Formula & Space group & Case & Method & Remark & Result \\
\hline
CaF$_{6}$Ni & R$\bar{3}$ & p-type transport & r2SCAN+U with spin–orbit coupling & The holes are so heavy that they may hop rather than move in bands, which the calculation assumes & Seebeck coefficient at 300 K (doping 1e+18 per cm³) 820 μV/K; Seebeck coefficient at 300 K (doping 1e+19 per cm³) 622 μV/K; Seebeck coefficient at 300 K (doping 1e+20 per cm³) 424 μV/K; Seebeck coefficient at 300 K (doping 1e+21 per cm³) 226 μV/K \\
FeO$_{4}$Ru & P2$_{1}$/c & - & r2SCAN+U & may be too low, without LO-TO splitting & highest phonon frequency 765 cm-1 \\
MgNiO$_{6}$Si$_{2}$ & C2/c & temp. 600 K & r2SCAN+U & - & frequency below which heat is carried in 100 nm grains (50%) 121 cm-1; frequency below which heat is carried in 100 nm grains (90%) 382 cm-1 \\
rutile PtO2 & P42/mnm & holes & HSE06 with spin–orbit coupling & - & Seebeck coefficient at 300 K (doping 1e+18 per cm³) 523 μV/K; Seebeck coefficient at 300 K (doping 1e+19 per cm³) 327 μV/K; Seebeck coefficient at 300 K (doping 1e+20 per cm³) 146 μV/K; Seebeck coefficient at 300 K (doping 1e+21 per cm³) 53 μV/K \\